Computed values

vanadium niobium tantalum carbide V2NbTa2C5 (I4/mmm, No. 139), (110)-oriented surface, 4.3 Å thick by hybrid DFT (HSE06) → electronic density of states near the Fermi level (within about 0.2 eV) 0.307 states/eV per atom